Computed values

## BN (Fmm2), +4.5% (010) biaxial strain
GFN1-xTB (tight binding) results
lowest optical phonon frequency at Γ (imaginary shown as negative): 662.4 1/cm

## TaIrCo2 (P4/mmm), +3.38% shear strain between [110] and [001]
DFT-PBE results
avg. NN distance r_NN: 2.612 angstrom
shortest Ta–neighbor distance in the first coordination shell: 2.612 angstrom
largest Ta–ligand distance in the first coordination shell: 2.675 angstrom

## Ti6CN5 (C2/m)
DFT-PBEsol results
E_form: -1.80 eV atom⁻¹

## TiMoN2 (P-3m1)
DFT-PBEsol results
Fermi velocity averaged over the Fermi surface: 3.824 10⁵ m/s